4H-SiC (P63mc), interstitial F, in its lowest form at each charge
functional: r²SCAN
remark: not checked against measurements
relaxation volume (charge +1, Fermi level at the valence band top): 10.3 Å³
relaxation volume (charge +1, Fermi level at the conduction band bottom): 10.6 Å³
slope of the formation energy with tensile biaxial strain in the (001) plane (charge +1, Fermi level at the valence band top): -93 meV/%
slope of the formation energy with tensile strain under uniaxial stress along [100] (charge +1, Fermi level at the valence band top, minimum over orientations): -39 meV/%
slope of the formation energy with tensile strain under uniaxial stress along [100] (charge +1, Fermi level at the valence band top, maximum over orientations): -33 meV/%